DFT results

wurtzite AlN doped with 4.17% Yb on the cation sites (zero stress, one Al46Yb2N48 SQS supercell, coherent switching path through the planar layered-hexagonal structure) was studied in DFT (r2SCAN) (remark: not checked against measurements), where its ΔEsw (switching barrier) equals 228.6 meV per formula unit, its energy of the polarization-reversed state with respect to the starting state, for a fixed dopant arrangement equals 0.0 meV per formula unit and its spontaneous polarization Ps (half the switched charge along c) equals 131.6 μC/cm2.
polar orthorhombic (Pca21) ZrO2 with Sr on 3.12% of the cation sites and compensating vacancies on 1.56% of the O sites (biaxially strained (-2%) (111) film, single Zr31SrO63 SQS, coherent polarization reversal through the tetragonal structure) was studied in DFT (PBEsol) (remark: not checked against measurements), where its ΔEsw (switching barrier) equals 41.1 meV per formula unit, its energy of the polarization-reversed state with respect to the starting state, for a fixed dopant arrangement equals 32.5 meV per formula unit and its spontaneous polarization Ps (half the switched charge along c) equals 52.2 μC/cm2.
wurtzite Al0.67Sc0.33N with Ca on 2.08% of the cation sites and O on 2.08% of the anion sites (stress-free, one quasi-random Al31Sc16CaN47O cell, lowest unconstrained path found for polarization reversal in 48 formula units) was studied in HSE06 on r2SCAN+rVV10 geometries (remark: not checked against measurements), where its ΔEsw (switching barrier) equals 61.2 meV per formula unit.
Within DFT (r2SCAN), polar orthorhombic (Pca21) ZrO2 with La on 3.12% of the cation sites, Al on 3.12% of the cation sites and compensating vacancies on 1.56% of the O sites (stress-free, one quasi-random Zr30LaAlO63 cell, uniform polarization reversal through the tetragonal structure) (remark: not checked against measurements) is found to have a ΔEsw (switching barrier) of 22.8 meV per formula unit, an energy of the polarization-reversed state with respect to the starting state, for a fixed dopant arrangement of 15.5 meV per formula unit and a spontaneous polarization Ps (half the switched charge along c) of 45.1 μC/cm2.